Simulation summary

- (100) tetragonal Ni3Ge surface (#139), 3.6 Å thick layer: HSE06 hybrid DFT (remark: doubtful) electronic DOS in a window of about ±0.2 eV centered on the Fermi energy 0.591 states/eV per atom
- LaIrAs2, slab cut parallel to the (11-20) plane, slab thickness of about 10 Å, surface indexed in the ordered cell: HSE06 hybrid DFT electronic DOS in a window of about ±0.2 eV centered on the Fermi energy 0.303 states/eV per atom
- (110) tetragonal TiTaMo2 surface (#99), 8.9 Å thick layer: DFT (PBEsol) electronic DOS in a window of about ±0.2 eV centered on the Fermi energy 1.032 states/eV per atom
- (110) monoclinic Pt5Cu surface (#12), 10.7 Å thick layer: optB88-vdW electronic DOS in a window of about ±0.2 eV centered on the Fermi energy 1.317 states/eV per atom
- cubic AuSnBi (#216): DFT (PBEsol) (remark: doubtful) electronic DOS in a window of about ±0.2 eV centered on the Fermi energy 0.377 states/eV per atom
- (100) tetragonal CaMgIn surface (#129), 13.3 Å thick layer: rev-vdW-DF2 (remark: doubtful) electronic DOS in a window of about ±0.2 eV centered on the Fermi energy 0.521 states/eV per atom
- Ir3Co4 (R-3m), (11-20) surface, 3.9 Å film: DFT (PBEsol) electronic DOS in a window of about ±0.2 eV centered on the Fermi energy 1.519 states/eV per atom, degree of spin polarisation around EF -34.83 %, largest local magnetic moment (spin contribution) 1.913 Bohr magnetons
- tetragonal SrMg3La2 (#123): r2SCAN meta-GGA electronic DOS in a window of about ±0.2 eV centered on the Fermi energy 0.837 states/eV per atom
- tetragonal Co2WSi2 (#139): DFT-LDA electronic DOS in a window of about ±0.2 eV centered on the Fermi energy 0.761 states/eV per atom
- (001) tetragonal TaNi surface (#129), 17.3 Å thick layer: HISS+SOC electronic DOS in a window of about ±0.2 eV centered on the Fermi energy 0.431 states/eV per atom
- tetragonal Ti3Mo2Zn (#123): AM05 (remark: doubtful: the average over energy may be far from the value at the Fermi level itself, and can even change the other way) electronic DOS in a window of about ±0.2 eV centered on the Fermi energy 1.191 states/eV per atom
- (001) monoclinic NaRuPb2O6 surface (#14), 8.1 Å thick layer: DFT (PBEsol) (remark: doubtful: the cells may differ in a second way, such as a distortion that only some of them made, so their differences needn't come from the stated change) electronic DOS in a window of about ±0.2 eV centered on the Fermi energy 0.228 states/eV per atom, degree of spin polarisation around EF 76.35 %, largest local magnetic moment (spin contribution) 0.510 Bohr magnetons
- tetragonal MnGe2 (#140): HSE06 hybrid DFT electronic DOS in a window of about ±0.2 eV centered on the Fermi energy 0.361 states/eV per atom, degree of spin polarisation around EF -17.74 %, largest local magnetic moment (spin contribution) 3.188 Bohr magnetons
- tetragonal FeRhCu2 (#119): OFR2 electronic DOS in a window of about ±0.2 eV centered on the Fermi energy 0.571 states/eV per atom, mean carrier speed at the Fermi energy 3.574 10⁵ m/s, degree of spin polarisation around EF -29.60 %, largest local magnetic moment (spin contribution) 3.015 Bohr magnetons
- tetragonal BaIrSnGe (#129): MS-B86bl electronic DOS in a window of about ±0.2 eV centered on the Fermi energy 0.375 states/eV per atom
- tetragonal TiIr8 (#139): DFT (PBEsol) electronic DOS in a window of about ±0.2 eV centered on the Fermi energy 0.996 states/eV per atom, Voigt–Reuss–Hill shear modulus 209.7 GPa, VRH-averaged elastic modulus E 526.4 GPa, C11 666.6 GPa, C12 151.1 GPa, C13 259.8 GPa
- ZrRhCuIn, (110) film, about 9 Å thick: DFT (PBEsol) electronic DOS in a window of about ±0.2 eV centered on the Fermi energy 0.708 states/eV per atom
- (110) tetragonal MgPt2Al surface (#123), 8.2 Å thick layer: DFT (PBEsol) electronic DOS in a window of about ±0.2 eV centered on the Fermi energy 0.401 states/eV per atom
- SrPd2Al (R-3m), (11-20) surface, 8.7 Å film: HSE06 hybrid DFT electronic DOS in a window of about ±0.2 eV centered on the Fermi energy 0.469 states/eV per atom
- tetragonal Rh3Si (#140): rev-vdW-DF2 electronic DOS in a window of about ±0.2 eV centered on the Fermi energy 0.843 states/eV per atom
- (100) tetragonal LaPdZnGa2 surface (#119), 4.3 Å thick layer: HSE06 hybrid DFT electronic DOS in a window of about ±0.2 eV centered on the Fermi energy 0.568 states/eV per atom
- (100) monoclinic Pd3Ag8 surface (#12), 8.6 Å thick layer: DFT (PBEsol) electronic DOS in a window of about ±0.2 eV centered on the Fermi energy 0.262 states/eV per atom
- monoclinic Zr2Ni7 (#12): r2SCAN meta-GGA electronic DOS in a window of about ±0.2 eV centered on the Fermi energy 0.826 states/eV per atom
- (100) orthorhombic Ti3Ge surface (#63), 9.0 Å thick layer: DFT-LDA electronic DOS in a window of about ±0.2 eV centered on the Fermi energy 1.206 states/eV per atom